Simulation summary

| Crystal | Symmetry | System | Theory | Remark | Result |
|---|---|---|---|---|---|
| BiNbO4 | C2/c | (010) surface, 16.8 Å film | hybrid DFT (HSE06) | - | ionization potential 8.2 eV |
| Pt2CuZn | P4/mmm | neutral Pt vacancy, 32-atom cell | hybrid DFT (HSE06) | - | density of states within about 0.4 eV of the Fermi energy 0.295 states/eV per atom |
| MgSc2SnO6 | R3 | Cu substituting for Mg, 1 in 4 | DFT (r2SCAN) | - | lattice constant a 5.294 Å; c-axis lattice parameter 14.22 Å; mean dopant–neighbour distance over the 6 closest atoms 2.141 Å; volumetric strain based on volume per atom 0.078 % |
| In2PSb | P1 | neutral P-on-Sb antisite defect (site 2 of 2), 36-atom host supercell | DFT (r2SCAN) | - | average outward displacement of the defect's nearest neighbors -0.202 Å; maximum atomic displacement in the host lattice 0.204 Å |
| Rb2LiCdF6 | Fm-3m | - | WC | - | density of states within about 0.4 eV of the Fermi energy 0.594 states/eV per atom |
| LaFI2 | P63/mmc | two-dimensional (2D) nanosheet, layer count 1 | TPSS | - | ionization potential 6.5 eV |
| Zr2NbSe6 | - | As substituting for Se (next to 1 Nb and 2 Zr) in a sheet, 1 in 18 | MS0 | doubtful: it includes the strain energy of another functional's geometry | substitution energy E_sub 1.3 eV |
| Fe13Ge3 | Pm-3m | Li incorporated on the Fe sublattice (site 2 of 4), sublattice concentration 1/26 | DFT (r2SCAN) | - | density of states within about 0.4 eV of the Fermi energy 0.696 states/eV per atom; spin polarization near EF -48.33 %; total spin magnetic moment of the cell 63.34 μ_B; max. atomic spin moment ms 2.871 μ_B |
| Mg4ZnSe5 | R3m | - | hybrid DFT (HSE06) | - | formation energy from the elements -1.3 eV per atom |
| Ni5Ga6 | Immm | (001) surface, 5.9 Å film | DFT (PBEsol) | - | surface energy γ 1.4 J/m2 |
| Ba2Cu4GeSb3 | P-4m2 | - | MGGAC | - | density of states within about 0.4 eV of the Fermi energy 0.334 states/eV per atom |
| HfSn4Se10 | P-3m1 | As substituting for Se (site 3 of 5), 1 in 30 | HSE06+D3(BJ) | - | computed ε(lowest unoccupied) − ε(highest occupied) 0.000 eV |
| Ba8AuAg3 | R-3m | neutral Au-on-Ag antisite, 24-atom cell, from the pure elements | AM05 | doubtful: it includes the strain energy of another functional's geometry | E_form -1.0 eV |
| KAuCdSe2 | P-1 | - | DFT (PBEsol) | - | lattice constant a 5.538 Å; b-axis length 7.122 Å; c-axis lattice parameter 7.316 Å |
| Pd2AuCu9 | P4/mmm | Pt incorporated on the Cu sublattice (site 2 of 4), sublattice concentration 1/36 | hybrid DFT (HSE06) | - | density of states within about 0.4 eV of the Fermi energy 0.222 states/eV per atom |
| Ni2AgSn4 | R-3m | (10-11) surface, 10.9 Å film | hybrid DFT (HSE06) | - | vacuum work function 4.4 eV |
| avogadrite (potassium tetrafluoroborate) | - | (1 0 0) slab, 4.3 Å thick film | DFT (r2SCAN) | - | ionization potential 9.3 eV |
| RbKAg2Cl6 | P-1 | - | DFT (r2SCAN) | - | formation energy from the elements -1.2 eV per atom |
| SrAgO2 | P4/mmm | - | TM | - | density of states within about 0.4 eV of the Fermi energy 0.145 states/eV per atom |
| potassium chromite(11-20) surface | P63/mmc | 4.6 Å thick film | HSEsol | not the ground state | ionization potential 3.1 eV |
| Y6ZnTe2 | P-62m | neutral Zn-on-Te antisite defect, vs. pure elements, 27 atoms/cell | DFT (PBEsol) | - | E_form 2.7 eV |
| CuAlTiS4 | Imma | neutral Ti-on-Al antisite, 28-atom cell, from the pure elements | DFT (PBEsol) | - | E_form -1.2 eV |
| MgSc3Ir2 | P4/mmm | (110) surface, 4.4 Å film | HSEsol+SOC | - | computed band gap Eg 0.0 eV |
| Bi3S4 | R-3m | sheet, 1 layer | r2SCAN+D3(BJ) | doubtful | vacuum work function 4.8 eV |